According to r2SCAN+rVV10, one N2 molecule in hydrogenated a-SiCN containing 21 atom % H (Si46N32C26H28 supercell) (at rest in the deepest energy well of a single cell, centered 2.57 Å from the closest atom of the undisturbed matrix, with a closest contact of 2.60 Å between N and H) (remark: the glass is a bond-switching model; for the intact gas, which may also react with the glass) has a net Bader charge on the molecule of -0.02 e, a bond length r of the molecule of 1.113 Å, a maximum displacement magnitude among the glass matrix atoms of 0.05 Å and a deformation energy of the glass of 0.00 eV.
At the r2SCAN+rVV10 level, one H2 molecule in densified a-SiO2 (at the TS, bottleneck of one cell, ring = 10 Si + 10 O, d(bottleneck center–nearest atom) = 2.13 Å in the unperturbed host, guest–host d_min = 2.19 Å for H···O) (remark: the glass is a bond-switching model) shows a net Bader charge on the molecule of 0.00 e, a bond length r of the molecule of 0.738 Å, a maximum displacement magnitude among the glass matrix atoms of 0.25 Å and a deformation energy of the glass of 0.15 eV.
At the r2SCAN+rVV10 level, one Cl2 molecule in borophosphosilicate glass (BPSG) with 3 B and 2 P atoms per 14 Si atoms (Si28B6P4O75 cell) (at rest in the deepest energy well of a single cell, centered 2.87 Å from the closest atom of the undisturbed matrix, with a closest contact of 2.40 Å between Cl and O) (remark: the glass is a bond-switching model) shows a net Bader charge on the molecule of -0.07 e, a bond length r of the molecule of 2.012 Å, a maximum displacement magnitude among the glass matrix atoms of 0.33 Å and a deformation energy of the glass of 0.19 eV.
According to r2SCAN+rVV10, one triplet O2 molecule in amorphous Al2SiO5 (at one cell's lowest site, centred 2.72 Å from the nearest atom of the undisturbed glass, closest contact O to Al 2.67 Å, at rest) (remark: a learned potential made the glass; the search can miss sites where the gas takes an electron or reacts) has a net Bader charge on the molecule of -0.04 e, a fraction of the free-molecule spin retained on the molecule of 0.98, a bond length r of the molecule of 1.224 Å, a maximum displacement magnitude among the glass matrix atoms of 0.06 Å and a deformation energy of the glass of 0.02 eV.
At the r2SCAN+rVV10 level, one HF molecule in hydrogenated amorphous silicon, with 10% H (modelled as H12Si108) (at one cell's bottleneck, in a ring of 7 Si atoms, centred 1.93 Å from the nearest atom of the undisturbed glass, closest contact H to Si 1.87 Å, at the transition state) (remark: a learned potential made the glass; for the intact gas, which may also react with the glass) shows a net Bader charge on the molecule of -0.30 e, a bond length r of the molecule of 1.030 Å, a maximum displacement magnitude among the glass matrix atoms of 0.34 Å and a deformation energy of the glass of 0.71 eV.
At the r2SCAN+rVV10 level, one NO molecule in hydrogenated a-SiCN containing 39 atom % H (Si36N22C28H54 supercell) (at rest in the deepest energy well of a single cell, centered 2.31 Å from the closest atom of the undisturbed matrix, with a closest contact of 2.27 Å between N and H) (remark: the glass is a bond-switching model; the search can miss sites where the gas takes an electron or reacts) shows a net Bader charge on the molecule of -0.07 e, a fraction of the free-molecule spin retained on the molecule of 0.97, a bond length r of the molecule of 1.171 Å, a maximum displacement magnitude among the glass matrix atoms of 0.13 Å and a deformation energy of the glass of 0.02 eV.
At the r2SCAN+rVV10 level, one CO2 molecule in organosilicate glass (SiCOH) with CH3/Si = 1 (Si22C22O33H66 model) (at rest in the deepest energy well of a single cell, centered 2.42 Å from the closest atom of the undisturbed matrix, with a closest contact of 2.48 Å between O and H) (remark: the glass is a bond-switching model) shows a net Bader charge on the molecule of -0.03 e, a longest molecular bond length of 1.171 Å, a maximum displacement magnitude among the glass matrix atoms of 0.66 Å and a deformation energy of the glass of 0.06 eV.
At the r2SCAN+rVV10 level, one triplet O2 molecule in amorphous SiO2 with one OH group per six Si atoms (Si36O75H6 model) (most stable site in a single supercell, center 3.2 Å from the nearest unperturbed host atom, shortest guest–host distance d(O–O) = 3.13 Å, static) (remark: the glass is a bond-switching model; the search can miss sites where the gas takes an electron or reacts) shows a net Bader charge on the molecule of -0.01 e, a fraction of the free-molecule spin retained on the molecule of 0.99, a bond length r of the molecule of 1.225 Å, a maximum displacement magnitude among the glass matrix atoms of 0.03 Å and a deformation energy of the glass of 0.00 eV.
According to r2SCAN+rVV10, one CO molecule in organosilicate glass (SiCOH) with one methyl group to three Si (modelled as Si30C10O55H30) (at one cell's lowest site, centred 3.34 Å from the nearest atom of the undisturbed glass, closest contact C to H 2.93 Å, at rest) (remark: the glass is a bond-switching model) has a net Bader charge on the molecule of 0.00 e, a bond length r of the molecule of 1.136 Å, a maximum displacement magnitude among the glass matrix atoms of 0.08 Å and a deformation energy of the glass of 0.00 eV.
According to r2SCAN+rVV10, one H2 molecule in PSG with a 1:8 P:Si atomic ratio (modeled as Si32P4O74) (at rest in the deepest energy well of a single cell, centered 2.94 Å from the closest atom of the undisturbed matrix, with a closest contact of 2.75 Å between H and O) (remark: the glass is a bond-switching model) has a net Bader charge on the molecule of 0.01 e, a bond length r of the molecule of 0.747 Å, a maximum displacement magnitude among the glass matrix atoms of 0.03 Å and a deformation energy of the glass of 0.00 eV.
According to r2SCAN+rVV10, one H2O molecule in amorphous phase of Al2O3 (at rest in the deepest energy well of a single cell, centered 2.1 Å from the closest atom of the undisturbed matrix, with a closest contact of 1.37 Å between H and O) (remark: a learned potential made the glass; for the intact gas, which may also react with the glass) has a net Bader charge on the molecule of -0.08 e, a longest molecular bond length of 1.054 Å, a maximum displacement magnitude among the glass matrix atoms of 0.29 Å and a deformation energy of the glass of 0.75 eV.
At the r2SCAN+rVV10 level, one N2 molecule in amorphous phase of Ta2O5 (at the TS, bottleneck of one cell, ring = 5 Ta + 5 O, d(bottleneck center–nearest atom) = 1.58 Å in the unperturbed host, guest–host d_min = 2.21 Å for N···O) (remark: a learned potential made the glass; bonds of the glass change) shows a net Bader charge on the molecule of -0.11 e, a bond length r of the molecule of 1.114 Å, a maximum displacement magnitude among the glass matrix atoms of 1.04 Å, a deformation energy of the glass of 1.71 eV and a ΔE_strain remaining in the host after gas removal of 0.27 eV.